Calculated properties

When HF2⁻ attack on cluster-modeled low-k organosilicate (Si(OH)3-CH3) in water with Si-C bond rupture (1 M etchant, no further explicit water, associative path) is calculated with ωB97M-V/C-PCM//B3LYP-D4 (remark: this method missed its lab check; the change with temperature is unreliable; B3LYP-D4 and ωB97M-V disagree, so the saddle may be misplaced; with so few waters the barrier may be far off), the log10 of the Eyring rate per bond in s⁻¹ (80 °C, 1 mol/L of etchant) is -9.2.